First-principles data

Within PBE0-D3(BJ)//ωB97X-D3(BJ), the gas-phase ion-pair formation e⁻ + NiF(dmap) → Ni(dmap)⁺ + F⁻ + e⁻ (dmap: 1-dimethylamino-2-propoxo) (remark: not checked against measurements) is found to have a 0 K thermochemical limit for the reaction of 8.32 eV. the gas-phase ion-pair formation e⁻ + GaH2Me → GaHMe⁺ + H⁻ + e⁻ was studied in CCSD(T)//ωB97X-D3(BJ) (remark: not checked against measurements), where its 0 K thermochemical limit for the reaction equals 9.17 eV.